Q: What does HSE06 give for the (In_Ga–F_N) defect complex in GaN (charge +1, spin 1/2, about Cs symmetry, nucleus: Ga with 3 N at 1.90 to 1.91 Å and 1 F at 2.10 Å, 3.33 Å from the atom with the most spin, mean of 2 alike) (remark: this charge is never the stable one; the isotropic part lacks core polarization)?
A: The isotropic ⁶⁹Ga hyperfine coupling a is 43.1 MHz and the axial ⁶⁹Ga hyperfine coupling b (A∥ = a + 2b) is 10.8 MHz.

Q: What does HSE06 give for the W_Ga defect in beta-Ga2O3 (charge +1, spin 1, on the Ga site with 6 O at a mean 2.00 Å, about C1 symmetry, nucleus: Ga with 4 O at 1.82 to 1.86 Å, 3.41 Å from the atom with the most spin) (remark: the isotropic part lacks core polarization)?
A: The isotropic ⁶⁹Ga hyperfine coupling a is 32.8 MHz and the axial ⁶⁹Ga hyperfine coupling b (A∥ = a + 2b) is 1.61 MHz.

Task: estimate the HSE06 result for the (Va_Ga–Se_As) defect complex in GaAs (charge 0, spin 1, about Cs symmetry, nucleus: Ga with 4 As at 2.46 to 2.48 Å, 4.52 Å from the atom with the most spin, mean of 2 alike) (remark: the ground state is unsure; the isotropic part lacks core polarization).
Answer: isotropic ⁶⁹Ga hyperfine coupling a 17.6 MHz and axial ⁶⁹Ga hyperfine coupling b (A∥ = a + 2b) 4.76 MHz

Task: estimate the r2SCAN on HSE06 geometries result for Si on Ga's site next to Te on P's site in zinc-blende GaP (space group F-43m) (charge +1, spin 1/2, about C3v symmetry, nucleus: Ga with 4 P at 2.35 to 2.39 Å, 3.93 Å from the atom with the most spin, mean of 6 alike) (remark: this charge is never the stable one; the isotropic part lacks core polarization; in a test radical the isotropic part was over 25% off the all-electron value).
Answer: isotropic ⁶⁹Ga hyperfine coupling a 52.1 MHz and axial ⁶⁹Ga hyperfine coupling b (A∥ = a + 2b) 4.21 MHz